Computed values

According to r2SCAN on r2SCAN+rVV10 geometries, the reaction Si-O + NH3 → Si-NH2 + H-O of one molecule with one Si-O bond in a-SiOₓ (x = 1.5, Si44O66 model) (single bond of length 1.63 Å chosen for a low saddle-point energy, nearest neighbours 3 O and 1 Si for the attacked Si and 2 Si for the leaving O, angle at the latter 157°) (remark: the same calculation in r2SCAN+rVV10 missed its lab check on reaction energies; the glass is a bond-switching model) has a net reaction energy E_rxn (reference: molecule in vacuum and empty glass matrix, negative values favorable) of 0.82 eV.
At the HSE level, an N vacancy with added H near the Al2O3/GaN(0001) interface (0.9 Å inside GaN from interface 2, Al2O3/GaN on the (000-1) N face) (remark: one site in one model; the passivant doesn't stay bonded at the defect; an unsure charge correction; this method missed its lab check) shows an Et − Ev (+4/+2), GaN of 0.76 eV and an Et − Ev (+2/0), GaN of 2.69 eV.
According to r²SCAN, a Ga atom (bonded to 4 O; to 5 O without the defect; 3.21 Å from the defect) at interstitial H (charge -1; as H on metal; nearest metals Ga at 1.7 Å, In at 1.9 Å, Ga at 3.1 Å, Ga at 3.2 Å and In at 3.2 Å) in amorphous In-Ga-O with In:Ga = 1:2 (remark: such values missed their lab check; a learned potential made the glass; usually not the lowest form at this charge; includes a lasting rearrangement of the glass) has a C_Q (e²qQ/h) of ⁷¹Ga of -13.1 MHz and a quadrupolar asymmetry of 0.69.
According to r²SCAN, an O atom (bonded to 2 Ga and 2 Zn at 1.84 to 2.16 Å) in a-InGaZnO (In:Ga:Zn = 1:3:2) (no defects, quench #6) (remark: such values missed their lab check; a learned potential made the glass) has a nuclear quadrupole coupling constant C_Q of ¹⁷O of -2.78 MHz and a quadrupolar asymmetry of 0.85.
According to ωB97X-D3(BJ), the gas-phase protolysis ScCp2Cl + CH3OH → Sc(CH3O)Cp2 + HCl has a ΔS of reaction at 1 bar and 298 K of -22.1 J/(mol K) and a zero-point energy correction to the reaction enthalpy of -13.0 kJ/mol.
According to r²SCAN, the C–Mg complex (C_i–Mg_C) in cubic diamond (C) (charge -1, C1 but nearly Cs symmetry, further mode above the host's phonon bands: the 3rd highest of 3, largest on a C with 4 C as neighbours) has a harmonic frequency ω of 1421 cm^-1.
At the LDA on r2SCAN+rVV10 geometries level, the short-circuited Rh/o-Hf0.5Zr0.5O2/Rh heterostructure (polar Pca2_1 phase, all layers (111)-oriented) (6 cation planes thick, ordered alloy, fcc Rh strained to fit the film, abrupt single-domain model, polarization counted from cubic fluorite, with 1/2 F added for each outermost cation at its top interface, polarized toward the top interface) (remark: not checked against measurements; rough, as the potential in the film isn't linear; the film became distorted at an interface) shows a shift in the top-electrode electron injection barrier, referenced to the stoichiometric interface of 0.31 eV.
According to RPBE, a 6-atom Pd cluster on θ-TaN(0001) with a full layer of NH in the sites of the next N (best structure from the search, no reaction with the substrate) (remark: the same calculation in r2SCAN+rVV10 missed its lab check; a larger cell may hold a lower, longer shape; this method wrongly makes the bulk metal magnetic; an idealized termination) has a ΔE per atom relative to bulk metal of 1.41 eV.
According to CCSD(T)//ωB97X-D3(BJ), the gas-phase dissociation AlMe2(Me-amd) → AlMe2 + Me-amd (Me-amd: N,N'-dimethylacetamidinato) (remark: not checked against measurements) has a ΔE_diss(0 K) of 5.20 eV.
According to RPBE//rev-vdW-DF2, CO adsorbed on Ir(211) already carrying 9.1 O adatoms per square nanometre (surface cell area 1.09 nm²) (remark: the same calculation in rev-vdW-DF2 missed its lab check on clean surfaces; the layer has a lower arrangement that the search missed; the search may have missed a lower arrangement of the layer) has an Ead (negative = bound) of -1.29 eV and a shift in adsorption energy vs. the clean surface (positive if weaker) of 0.85 eV.
At the r2SCAN+rVV10//rev-vdW-DF2 level, SiH2Cl2 adsorbed on Si-terminated C54-TiSi2(111) precovered with 4.4 CH3CH(CH3)O per nm² (1.36 nm² cell) (remark: the same calculation in rev-vdW-DF2 missed its lab check on clean surfaces; the surface itself rearranges; the layer rearranges into a lower form than its reference; an adsorbed state may be short-lived; the search may have missed a lower arrangement of the layer; it binds differently on the clean surface) shows a shift in adsorption energy vs. the clean surface (positive if weaker) of 0.21 eV.
At the LAK with a full core hole on r2SCAN geometries level, an O atom (neighbours Ga at 2.01 Å (which has 6 O), In at 2.14 Å (5 O), In at 2.19 Å (6 O)) in a-InGaZnO (In:Ga:Zn = 4:1:1) (defect-free cell from quench 5, reconstructed into a lower-energy geometry, 1 eV spectral smearing, energy scale anchored to the experimental peak of ZnO) (remark: such values missed their lab check; a learned potential made the glass) shows an O K-edge onset energy (σ = 0.25 Mb) of 530.82 eV, an intensity-weighted mean energy of the O K-edge absorption (528–548 eV) of 538.23 eV, a position of the 1st of 5 absorption peaks at the O K edge of 532.7 eV, an O K-edge photoabsorption peak location (no. 2 of 5) of 534.5 eV, an energy of the 3rd of 5 peaks in the O K-edge XAS spectrum of 536.3 eV and an O K-edge XANES peak energy (peak 4 of 5) of 539.8 eV.
According to r2SCAN+rVV10, a rearranged form of fluorinated α-Al2O3(1-102), with terminal F and bridging F, after adsorbing 6.6 HF per nm² (1.22 nm² cell) (remark: a rebuilt layer, which a real surface needn't reach) has a mean QTAIM charge of added F bound to 1 Al and 1 H of -0.81 e, a ⟨d_F–Al⟩ for added F with 1 Al and 1 H neighbors of 1.803 Å and an avg. F–H bond length, added F coordinated by 1 Al and 1 H atoms of 1.136 Å.
According to HISS, Si on Al's site next to a vacancy of N in wurtzite AlN (P63mc) (net spin 0 μB at charge -2 and 1 μB at charge -3) (remark: one charge is never the lowest (negative U); one vibration describes it poorly; such values missed their lab check) has a S (q = -2, from the q = -3 geometry) of 23, an energy of the effective phonon mode at charge -2, 1D configuration coordinate for the -2/-3 transition of 44 meV, a S (q = -3, from the q = -2 geometry) of 33, an energy of the effective phonon mode at charge -3, 1D configuration coordinate for the -2/-3 transition of 36 meV and a photoluminescence linewidth at 0 K for recombination of a valence-band hole with the defect in charge state -3 of 0.40 eV.
According to HSE06 on r2SCAN geometries, a Ga atom (neighbours O at 1.83, 1.85, 1.88 and 1.93 Å; nearest metal Zn at 2.92 Å; 3.78 Å from the defect) at an O vacancy (charge +1; the missing O was bonded to 3 Ga; nearest metals Ga at 1.6 Å, Ga at 2.1 Å, Ga at 2.2 Å, Ga at 3.1 Å and Zn at 3.3 Å) in amorphous Ga-Zn-O with Ga:Zn = 2:1 (remark: not checked against measurements; a learned potential made the glass; this method's Ga and In couplings were 30 to 70% too small in two measured radicals; the isotropic part lacks core polarization; this form is never the stable one in HSE06) has a ⁶⁹Ga isotropic hyperfine coupling constant of 41.5 MHz, a principal value of A(⁶⁹Ga) with the smallest magnitude of 38.5 MHz, a ⁶⁹Ga HFC tensor principal value of intermediate magnitude of 38.7 MHz and a largest-magnitude principal component of the gallium-69 hyperfine interaction of 47.3 MHz.
At the r2SCAN on HSE06 geometries level, the Na–B complex (Na_i–B_Si) in α-quartz SiO2 (charge -1, spin 1/2, about C1 symmetry, nucleus: Na with 6 O at 2.14 to 2.49 Å, part of the defect, 3.02 Å from the atom with the most spin) (remark: this charge is never the stable one) shows a ²³Na NQCC of -5.26 MHz and a Voronoi spin population of the atom of 0.004 electrons.
According to rev-vdW-DF2, Ni(iPr-dad)2 adsorbed on Ni/Si-terminated NiSi(111) precovered with 7.8 Ni per nm² (1.54 nm² cell, iPr-dad: 1,4-diisopropyl-1,4-diazabutadiene) (remark: this method missed its lab check on clean surfaces; it binds differently on the clean surface) has a shift in adsorption energy vs. the clean surface (positive if weaker) of -1.10 eV.
At the PBEsol on rescaled r2SCAN geometries level, a free-standing 1.93 nm thick (0001) film of hexagonal Al3Ir (P63/mmc) (15 atomic layers, Al termination top and bottom, bulk-truncated d12 = 1.32 Å to the mixed Al/Ir layer, 300 K, I ∥ [1-100]) (remark: not checked against measurements) shows a ballistic conductance per width G/W at -0.2 eV relative to the Fermi level of 9.05 G₀/nm, a ballistic conductance per width G/W at -0.1 eV relative to the Fermi level of 8.63 G₀/nm, a ballistic conductance per width G/W at +0.1 eV relative to the Fermi level of 8.85 G₀/nm and a ballistic conductance per width G/W at +0.2 eV relative to the Fermi level of 9.05 G₀/nm.
At the HSE06-D3(BJ)//r2SCAN+rVV10 level, the reaction Cu(acnac)* + Cl* → Cu vacancy + CuCl(acnac)(g) (acnac = 4-iminopent-2-en-2-olate) at a top Cu atom (originally bonded to 4 Cl) on CuCl2(001) slab (1.67 nm² surface cell) (remark: not checked against measurements; a lower magnetic state may exist; its electronic state is in doubt) shows an energy required for desorption of the etch product of 2.10 eV.
According to optB88-vdW//rev-vdW-DF2, HCHO adsorbed on Mo(110) already carrying 6.2 Br adatoms per square nanometre (surface cell area 1.12 nm²) (remark: the same calculation in rev-vdW-DF2 missed its lab check on clean surfaces) has an Ead (negative = bound) of -1.71 eV and a shift in adsorption energy vs. the clean surface (positive if weaker) of 0.63 eV.
At the HISS level, the molecular O2 interstitial defect in amorphous InGaO (In/Ga = 1/5) (adjacent to a void, where the charge 0 state is a triplet O2 molecule with no metal bound to either O) (remark: a learned potential made the glass; not checked against measurements, and a related check on crystals missed; one site in one model) shows a (0/−2) charge transition level below the CBM of 1.32 eV, a (0/−1) charge transition level below the CBM of 1.66 eV and a (−1/−2) charge transition level below the CBM of 0.99 eV.
According to r²SCAN, interstitial H in amorphous In-Sn-Zn-O with an In:Sn:Zn atomic ratio of 1:1:1 (H bound to In/Sn at 1.77/1.89 Å, q = -1, no O closer to H than the one at 2.38 Å) (remark: a learned potential made the glass; this method's wavenumbers just missed their lab check) has a wavenumber of the stiffest harmonic H mode of 1835 cm^-1 and a Bader charge on H of -0.43 e.
At the ωB97M-V/SMD//B3LYP-D4 with no outer waters level, the aqueous-phase complexation reaction Zr(OH)4(H2O)2 + C5H9NO4 ⇌ Zr(C5H8NO4)(OH)3(H2O) + 2 H2O (ligand, in any protonation state: L-glutamate) (remark: not checked against measurements, and ωB97M-V/SMD's mean absolute error on binding constants is 9.3 log units) shows a log10 equilibrium constant (25 °C) of 9.0 and a standard Gibbs free energy of reaction at 25 °C of -51.2 kJ/mol.
According to r²SCAN, an O vacancy with added H near the interface of Al2O3 on In-terminated InP(001) (0.1 Å into the amorphous Al2O3 from interface 1, the upper cation-terminated (001) face of InP against Al2O3) (remark: one site in one model; the passivant doesn't stay bonded at the defect; this method missed its lab check) has an O–H bond length in charge state +3 of 0.974 Å, a harmonic O-H stretching-mode wavenumber (q = +3) of 3593 cm^-1, an anharmonic O-H stretch wavenumber, charge state +3 of 3381 cm^-1, a harmonic O-D stretch wavenumber at charge state +3 of 2615 cm^-1 and an anharmonic ν(O-D), q = +3 of 2504 cm^-1.